Calculated properties

When interstitial O2 in amorphous Ga-Zn-O (Ga:Zn = 1:2) (at a void-edge site hosting molecular O2 (S = 1) at q = 0, neither O coordinated to a metal, EF = EC, O2 gas reference) is calculated with HSE06 (relaxed in HSE06) (remark: a learned potential made the glass; not checked against measurements, and a related check on crystals missed; without dispersion; one site in one model), the energy of formation for charge state 0 is 0.30 eV.